{"compound": "a-CuAl2", "system": "melt-and-quench method", "method": "DFT-PBEsol", "remark": "a learned potential made the glass", "typical Cu–Cu nearest-neighbor distance [Å]": 2.53, "typical nearest-neighbour distance from Cu to Al [Å]": 2.46, "typical Al–Al nearest-neighbor distance [Å]": 2.69}
{"compound": "AlCu", "space_group": "C2/m", "system": "randomly located copper vacancy defects (V_Cu), Cu-site fraction 12%, overall site fraction 6.0/100", "method": "DFT-PBEsol", "typical Cu–Cu nearest-neighbor distance [Å]": 2.52, "typical nearest-neighbor distance from Cu to Al [Å]": 2.45, "typical Al–Al nearest-neighbor distance [Å]": 2.81}
{"compound": "Ta2N", "space_group": "P-3m1", "system": "randomly distributed Cu_Ta substitutional defects, Ta-site fraction 5%, overall site fraction 3.0/100", "method": "DFT-PBEsol", "typical Cu–Cu nearest-neighbor distance [Å]": 3.77, "typical nearest-neighbor distance from Cu to N [Å]": 2.45, "typical nearest-neighbor distance from Cu to Ta [Å]": 2.63, "typical N–N nearest-neighbor distance [Å]": 3.04, "typical nearest-neighbor distance from N to Ta [Å]": 2.15, "typical Ta–Ta nearest-neighbor distance [Å]": 2.94}